With scalar-relativistic MP2, we obtain for the Cu + I system (two neutral atoms in free space) (lowest electronic state found, head-on collision, by centre-of-mass energy) (remark: not checked against measurements) an internuclear separation at closest approach for E = 1000 eV of 0.636 angstrom.
With scalar-relativistic LDA, we obtain for the N + Te system (two neutral atoms in free space) (lowest electronic state found, head-on collision, by centre-of-mass energy) (remark: not checked against measurements) an internuclear separation at closest approach for E = 1 eV of 1.448 angstrom, an internuclear separation at closest approach for E = 3 eV of 1.403 angstrom, an internuclear separation at closest approach for E = 10 eV of 1.298 angstrom, an internuclear separation at closest approach for E = 30 eV of 1.139 angstrom, an internuclear separation at closest approach for E = 100 eV of 0.902 angstrom and an internuclear separation at closest approach for E = 300 eV of 0.668 angstrom.
Calculations on the Ru + Ag system (two neutral atoms in free space) (lowest electronic state found, head-on collision, by centre-of-mass energy) with scalar-relativistic LDA (remark: not checked against measurements) yield an internuclear separation at closest approach for E = 1000 eV of 0.695 angstrom and an internuclear separation at closest approach for E = 3000 eV of 0.4974 angstrom.
With scalar-relativistic PBE0, we obtain for the Y + Re system (two neutral atoms in free space) (lowest electronic state found, head-on collision, by centre-of-mass energy) (remark: not checked against measurements) an internuclear separation at closest approach for E = 300 eV of 0.939 angstrom, an internuclear separation at closest approach for E = 1000 eV of 0.702 angstrom and an internuclear separation at closest approach for E = 3000 eV of 0.517 angstrom.
With scalar-relativistic Hartree-Fock, we obtain for the Ca + Ru system (two neutral atoms in free space) (lowest electronic state found, head-on collision, by centre-of-mass energy) (remark: not checked against measurements) an internuclear separation at closest approach for E = 3000 eV of 0.3957 angstrom.
Calculations on an isolated pair of neutral H and Co atoms (lowest electronic state found, head-on collision, by centre-of-mass energy) with scalar-relativistic ωB97M-V (remark: not checked against measurements) yield an internuclear separation at closest approach for E = 1000 eV of 0.1547 angstrom and an internuclear separation at closest approach for E = 3000 eV of 0.0766 angstrom.
With scalar-relativistic LDA, we obtain for the Cr + Hf system (two neutral atoms in free space) (lowest electronic state found, head-on collision, by centre-of-mass energy) (remark: not checked against measurements; lacks spin-orbit coupling, which matters here) an internuclear separation at closest approach for E = 1 eV of 1.584 angstrom, an internuclear separation at closest approach for E = 3 eV of 1.526 angstrom, an internuclear separation at closest approach for E = 10 eV of 1.402 angstrom, an internuclear separation at closest approach for E = 30 eV of 1.240 angstrom and an internuclear separation at closest approach for E = 100 eV of 1.027 angstrom.
Calculations on an isolated pair of neutral Li and Rh atoms (lowest electronic state found, head-on collision, by centre-of-mass energy) with scalar-relativistic LDA (remark: not checked against measurements) yield an internuclear separation at closest approach for E = 1000 eV of 0.3206 angstrom and an internuclear separation at closest approach for E = 3000 eV of 0.188 angstrom.
Calculations on the Cl + Ge system (two neutral atoms in free space) (lowest electronic state found, head-on collision, by centre-of-mass energy) with scalar-relativistic Hartree-Fock (remark: not checked against measurements) yield an internuclear separation at closest approach for E = 1 eV of 1.696 angstrom, an internuclear separation at closest approach for E = 3 eV of 1.622 angstrom, an internuclear separation at closest approach for E = 10 eV of 1.465 angstrom, an internuclear separation at closest approach for E = 30 eV of 1.257 angstrom, an internuclear separation at closest approach for E = 100 eV of 0.975 angstrom and an internuclear separation at closest approach for E = 300 eV of 0.723 angstrom.
Calculations on the N + O system (two neutral atoms in free space) (lowest electronic state found, head-on collision, by centre-of-mass energy) with scalar-relativistic Hartree-Fock (remark: not checked against measurements) yield an internuclear separation at closest approach for E = 1 eV of 0.935 angstrom, an internuclear separation at closest approach for E = 3 eV of 0.900 angstrom, an internuclear separation at closest approach for E = 10 eV of 0.823 angstrom, an internuclear separation at closest approach for E = 30 eV of 0.706 angstrom, an internuclear separation at closest approach for E = 100 eV of 0.554 angstrom and an internuclear separation at closest approach for E = 300 eV of 0.4032 angstrom.
With scalar-relativistic Hartree-Fock, we obtain for the Kr + La system (two neutral atoms in free space) (lowest electronic state found, head-on collision, by centre-of-mass energy) (remark: not checked against measurements) an internuclear separation at closest approach for E = 1000 eV of 0.698 angstrom and an internuclear separation at closest approach for E = 3000 eV of 0.4917 angstrom.
With scalar-relativistic ωB97M-V, we obtain for the Be + Rh system (two neutral atoms in free space) (lowest electronic state found, head-on collision, by centre-of-mass energy) (remark: not checked against measurements) an internuclear separation at closest approach for E = 1 eV of 1.421 angstrom, an internuclear separation at closest approach for E = 3 eV of 1.343 angstrom, an internuclear separation at closest approach for E = 10 eV of 1.180 angstrom, an internuclear separation at closest approach for E = 30 eV of 0.980 angstrom, an internuclear separation at closest approach for E = 100 eV of 0.752 angstrom and an internuclear separation at closest approach for E = 300 eV of 0.544 angstrom.
Calculations on the Cs + Tl system (two neutral atoms in free space) (lowest electronic state found, head-on collision, by centre-of-mass energy) with scalar-relativistic PBE0 (remark: not checked against measurements; lacks spin-orbit coupling, which matters here) yield an internuclear separation at closest approach for E = 1 eV of 2.573 angstrom, an internuclear separation at closest approach for E = 3 eV of 2.324 angstrom, an internuclear separation at closest approach for E = 10 eV of 1.986 angstrom, an internuclear separation at closest approach for E = 30 eV of 1.661 angstrom and an internuclear separation at closest approach for E = 100 eV of 1.325 angstrom.
Calculations on the Sc + Se system (two neutral atoms in free space) (lowest electronic state found, head-on collision, by centre-of-mass energy) with scalar-relativistic Hartree-Fock (remark: not checked against measurements) yield an internuclear separation at closest approach for E = 1 eV of 1.873 angstrom, an internuclear separation at closest approach for E = 3 eV of 1.790 angstrom, an internuclear separation at closest approach for E = 10 eV of 1.602 angstrom, an internuclear separation at closest approach for E = 30 eV of 1.350 angstrom, an internuclear separation at closest approach for E = 100 eV of 1.047 angstrom and an internuclear separation at closest approach for E = 300 eV of 0.786 angstrom.
With scalar-relativistic r2SCAN, we obtain for an isolated pair of neutral Be and Co atoms (lowest electronic state found, head-on collision, by centre-of-mass energy) (remark: not checked against measurements) an internuclear separation at closest approach for E = 300 eV of 0.4618 angstrom, an internuclear separation at closest approach for E = 1000 eV of 0.2896 angstrom and an internuclear separation at closest approach for E = 3000 eV of 0.1749 angstrom.
With scalar-relativistic CCSD(T), we obtain for the Y + Os system (two neutral atoms in free space) (lowest electronic state found, head-on collision, by centre-of-mass energy) (remark: not checked against measurements; lacks spin-orbit coupling, which matters here) an internuclear separation at closest approach for E = 1 eV of 1.734 angstrom, an internuclear separation at closest approach for E = 3 eV of 1.677 angstrom, an internuclear separation at closest approach for E = 10 eV of 1.556 angstrom, an internuclear separation at closest approach for E = 30 eV of 1.390 angstrom and an internuclear separation at closest approach for E = 100 eV of 1.163 angstrom.
Calculations on the O + La system (two neutral atoms in free space) (lowest electronic state found, head-on collision, by centre-of-mass energy) with scalar-relativistic LDA (remark: not checked against measurements) yield an internuclear separation at closest approach for E = 1 eV of 1.306 angstrom, an internuclear separation at closest approach for E = 3 eV of 1.279 angstrom, an internuclear separation at closest approach for E = 10 eV of 1.207 angstrom, an internuclear separation at closest approach for E = 30 eV of 1.087 angstrom, an internuclear separation at closest approach for E = 100 eV of 0.902 angstrom and an internuclear separation at closest approach for E = 300 eV of 0.695 angstrom.
With scalar-relativistic MP2, we obtain for the Co + Zr system (two neutral atoms in free space) (lowest electronic state found, head-on collision, by centre-of-mass energy) (remark: not checked against measurements; less sure, as one determinant describes the pair poorly) an internuclear separation at closest approach for E = 100 eV of 0.989 angstrom.
Calculations on the Ir + Pb system (two neutral atoms in free space) (lowest electronic state found, head-on collision, by centre-of-mass energy) with scalar-relativistic r2SCAN (remark: not checked against measurements; lacks spin-orbit coupling, which matters here) yield an internuclear separation at closest approach for E = 1 eV of 1.969 angstrom, an internuclear separation at closest approach for E = 3 eV of 1.907 angstrom, an internuclear separation at closest approach for E = 10 eV of 1.767 angstrom, an internuclear separation at closest approach for E = 30 eV of 1.563 angstrom and an internuclear separation at closest approach for E = 100 eV of 1.301 angstrom.
Calculations on an isolated pair of neutral Cl and Au atoms (lowest electronic state found, head-on collision, by centre-of-mass energy) with scalar-relativistic Hartree-Fock (remark: not checked against measurements) yield an internuclear separation at closest approach for E = 1 eV of 1.838 angstrom, an internuclear separation at closest approach for E = 3 eV of 1.745 angstrom, an internuclear separation at closest approach for E = 10 eV of 1.567 angstrom, an internuclear separation at closest approach for E = 30 eV of 1.347 angstrom, an internuclear separation at closest approach for E = 100 eV of 1.077 angstrom and an internuclear separation at closest approach for E = 300 eV of 0.845 angstrom.
Calculations on an isolated pair of neutral Ga and Rb atoms (lowest electronic state found, head-on collision, by centre-of-mass energy) with scalar-relativistic CCSD(T) (remark: not checked against measurements) yield an internuclear separation at closest approach for E = 1000 eV of 0.608 angstrom and an internuclear separation at closest approach for E = 3000 eV of 0.4226 angstrom.
With scalar-relativistic ωB97M-V, we obtain for the K + Ca system (two neutral atoms in free space) (lowest electronic state found, head-on collision, by centre-of-mass energy) (remark: not checked against measurements) an internuclear separation at closest approach for E = 1000 eV of 0.4739 angstrom and an internuclear separation at closest approach for E = 3000 eV of 0.308 angstrom.
Calculations on the As + Br system (two neutral atoms in free space) (lowest electronic state found, head-on collision, by centre-of-mass energy) with scalar-relativistic MP2 (remark: not checked against measurements) yield an internuclear separation at closest approach for E = 1000 eV of 0.608 angstrom.
Calculations on the Kr + Pd system (two neutral atoms in free space) (lowest electronic state found, head-on collision, by centre-of-mass energy) with scalar-relativistic r2SCAN (remark: not checked against measurements) yield an internuclear separation at closest approach for E = 1 eV of 2.021 angstrom, an internuclear separation at closest approach for E = 3 eV of 1.861 angstrom, an internuclear separation at closest approach for E = 10 eV of 1.637 angstrom, an internuclear separation at closest approach for E = 30 eV of 1.402 angstrom, an internuclear separation at closest approach for E = 100 eV of 1.134 angstrom and an internuclear separation at closest approach for E = 300 eV of 0.904 angstrom.